Calculated properties

Q: What does HISS give for ZrV$_2$N (space group Cmmm, no. 65)?
A: The mean density of states in a window of roughly ±0.2 eV centred on E$_F$ is 0.514 states/eV per atom and the mean Fermi velocity ⟨v$_F$⟩ is 3.605 10⁵ m/s.

Task: estimate the r²SCAN result for CuYLaGe (space group Amm2, no. 38).
Answer: mean density of states in a window of roughly ±0.2 eV centred on E$_F$ 0.863 states/eV per atom, mean Fermi velocity ⟨v$_F$⟩ 2.520 10⁵ m/s, direction-averaged Drude plasma frequency 2.745 eV and mean ρ$_0$ × λ over crystal directions 18.27 10⁻¹⁶ Ω m²

Task: estimate the DFT-LDA result for ScCuSi (space group P63/mmc).
Answer: mean density of states in a window of roughly ±0.2 eV centred on E$_F$ 0.473 states/eV per atom

Task: estimate the r²SCAN result for Au$_3$Ti$_2$Ca (space group P4/mmm, no. 123).
Answer: mean density of states in a window of roughly ±0.2 eV centred on E$_F$ 0.770 states/eV per atom, DOS spin polarization near E$_F$ 15.97 % and maximum local spin moment 0.846 Bohr magnetons

Q: What does HISS give for RuV$_2$TiN$_2$ (space group Imm2, no. 44)?
A: The mean density of states in a window of roughly ±0.2 eV centred on E$_F$ is 0.297 states/eV per atom.

Task: estimate the r²SCAN result for PtCuSrGe$_2$ (space group I$\bar{4}$m2, no. 119).
Answer: mean density of states in a window of roughly ±0.2 eV centred on E$_F$ 0.454 states/eV per atom, direction-averaged Drude plasma frequency 5.460 eV, in-plane Drude plasma frequency 5.330 eV, bare c-axis plasma frequency ω$_p$,c 5.711 eV, mean ρ$_0$ × λ over crystal directions 12.15 10⁻¹⁶ Ω m² and basal-plane ρλ 11.71 10⁻¹⁶ Ω m²

Task: estimate the PBEsol+D3(BJ) result for Ga$_4$PN$_2$Sb (space group P$\bar{4}$m2, no. 115).
Answer: mean density of states in a window of roughly ±0.2 eV centred on E$_F$ 0.249 states/eV per atom

Task: estimate the HISS result for TaZrSi (space group P4/nmm, no. 129) (remark: doubtful).
Answer: mean density of states in a window of roughly ±0.2 eV centred on E$_F$ 0.286 states/eV per atom

Task: estimate the r2SCAN+D3(BJ) result for TiScP$_2$ (space group R$\bar{3}$m, no. 166).
Answer: mean density of states in a window of roughly ±0.2 eV centred on E$_F$ 0.496 states/eV per atom and mean Fermi velocity ⟨v$_F$⟩ 4.531 10⁵ m/s

Q: What does DFT-LDA give for NiCo2Ge2 (space group P3m1)?
A: The mean density of states in a window of roughly ±0.2 eV centred on E$_F$ is 0.827 states/eV per atom.

Task: estimate the LDA+U+SOC result for Ni$_2$Lu$_2$Te (space group P$\bar{6}$m2, no. 187).
Answer: mean density of states in a window of roughly ±0.2 eV centred on E$_F$ 1.121 states/eV per atom

Q: What does MS2 give for WSiC$_2$ (space group Pmc2$_1$, no. 26)?
A: The mean density of states in a window of roughly ±0.2 eV centred on E$_F$ is 0.294 states/eV per atom.

Q: What does revTPSS give for W2Si3C5 (space group R3m)?
A: The mean density of states in a window of roughly ±0.2 eV centred on E$_F$ is 0.279 states/eV per atom.

Q: What does SG4 give for LiAuNb (space group Cmme, no. 67) (at 3 GPa)?
A: The mean density of states in a window of roughly ±0.2 eV centred on E$_F$ is 0.477 states/eV per atom.

Q: What does rVV10 give for MoOBr2I2 (space group C2/m) (+0.75% biaxial strain in the (001) plane)?
A: The mean density of states in a window of roughly ±0.2 eV centred on E$_F$ is 0.326 states/eV per atom, the elastic strain energy is 1.210 meV/atom and the ⟨σ$_∥$⟩ (tension positive) is 0.953 GPa.

Task: estimate the r²SCAN result for PdIr$_2$Ba (space group R3m, no. 160).
Answer: mean density of states in a window of roughly ±0.2 eV centred on E$_F$ 1.019 states/eV per atom and mean Fermi velocity ⟨v$_F$⟩ 2.445 10⁵ m/s